Simulation summary

crystal, symmetry, functional, cell volume per atom [Å³ per atom]
tetragonal Li4S4Zr, "I-42m, #121", SCAN+rVV10, 21.5